Computed values

* ordered LuHf0.5Zr0.5NO2 [C2]: r²SCAN directionally averaged hole effective mass (harmonic mean) 1.014 mₑ
* ordered LiTa0.5Nb0.5O3 [Amm2]: revTPSS directionally averaged hole effective mass (harmonic mean) 3.062 mₑ
* ordered Cs1.5Rb1.5Au2I [C2/m]: MS1 (remark: doubtful) directionally averaged hole effective mass (harmonic mean) 1.965 mₑ
* SnPb3F4Br4 [Cm]: rVV10 (remark: doubtful) directionally averaged hole effective mass (harmonic mean) 0.451 mₑ
* Cd4SSeTe2 [P-42m]: PBEsol directionally averaged hole effective mass (harmonic mean) 0.136 mₑ, arithmetic mean of the Voigt and Reuss shear moduli 14.73 GPa, aggregate Young's modulus Y (VRH) 40.09 GPa, C11 60.44 GPa, C12 42.33 GPa
* RbInO2 [R-3m]: r²SCAN (remark: doubtful) directionally averaged hole effective mass (harmonic mean) 1.359 mₑ
* Te2O2I7F [P1]: rVV10 (remark: doubtful) directionally averaged hole effective mass (harmonic mean) 0.942 mₑ
* SrCaAuSb [F-43m]: r²SCAN directionally averaged hole effective mass (harmonic mean) 0.122 mₑ
* ordered K0.5Li0.5BeAs [P-3m1]: PBEsol directionally averaged hole effective mass (harmonic mean) 0.347 mₑ, arithmetic mean of the Voigt and Reuss shear moduli 31.58 GPa, aggregate Young's modulus Y (VRH) 74.98 GPa, C11 153.0 GPa, C12 30.37 GPa
* InGa2BAsP3 [Cm]: LDA (remark: doubtful: the gap is so narrow that the bands may be inverted) directionally averaged hole effective mass (harmonic mean) 0.146 mₑ
* AlIn3AsSb3 [Cm]: HSE06 directionally averaged hole effective mass (harmonic mean) 0.100 mₑ, In4AsSb3–Al4AsSb3 mixing energy (I-42m endmembers as reference) 3.123 meV atom⁻¹
* SrYAuSTe2 [Cmcm]: PBEsol directionally averaged hole effective mass (harmonic mean) 0.231 mₑ, arithmetic mean of the Voigt and Reuss shear moduli 29.06 GPa, aggregate Young's modulus Y (VRH) 73.55 GPa, Poisson's ratio νH in the Hill approximation 0.265, vL (polycrystal) 3.622 km/s
* RbBe2F5 [C2]: TASK (remark: doubtful) directionally averaged hole effective mass (harmonic mean) 5.169 mₑ
* Ba2HgTe2F2 [P-4m2]: PBEsol directionally averaged hole effective mass (harmonic mean) 0.502 mₑ, arithmetic mean of the Voigt and Reuss shear moduli 19.63 GPa, aggregate Young's modulus Y (VRH) 51.00 GPa, C11 81.33 GPa, C12 25.22 GPa
* ordered Mg0.25Cd0.25Zn0.5Te [I-4]: TASK directionally averaged hole effective mass (harmonic mean) 0.329 mₑ
* Mg2Zn3S3Te2 [R3m]: PBEsol+U directionally averaged hole effective mass (harmonic mean) 0.321 mₑ
* Cu2ZnSiSe2Te2 [Fmm2]: r²SCAN directionally averaged hole effective mass (harmonic mean) 0.237 mₑ
* Al2SeSBr2 [P-1]: rVV10 (remark: doubtful: it relaxed to a cell whose proportions differ from the given one's by over 8%) directionally averaged hole effective mass (harmonic mean) 0.859 mₑ, arithmetic mean of the Voigt and Reuss shear moduli 9.74 GPa, aggregate Young's modulus Y (VRH) 24.75 GPa, Poisson's ratio νH in the Hill approximation 0.270
* Bi2TeO6 [Ccce]: PBEsol directionally averaged hole effective mass (harmonic mean) 1.750 mₑ, arithmetic mean of the Voigt and Reuss shear moduli 35.35 GPa, aggregate Young's modulus Y (VRH) 96.18 GPa, Poisson's ratio νH in the Hill approximation 0.360, vL (polycrystal) 4.416 km/s
* LaTaN2O [Pmc2_1]: r²SCAN (remark: doubtful) directionally averaged hole effective mass (harmonic mean) 1.421 mₑ
* In3GaTeSeS2 [Cm]: PBEsol+D3(BJ) directionally averaged hole effective mass (harmonic mean) 0.161 mₑ, Ga4TeSeS2–In4TeSeS2 mixing energy (Cm endmembers as reference) -0.650 meV atom⁻¹
* NbVMoO8 [Cm]: PBEsol directionally averaged hole effective mass (harmonic mean) 2.150 mₑ, maximum phonon frequency at Γ (simulation cell) 954.1 cm-1
* ordered Ga0.5In0.5S [R3m]: TASK (remark: doubtful) directionally averaged hole effective mass (harmonic mean) 0.453 mₑ
* MgSc2SiO6 [R3]: vdW-DF-C09 (remark: doubtful) directionally averaged hole effective mass (harmonic mean) 2.012 mₑ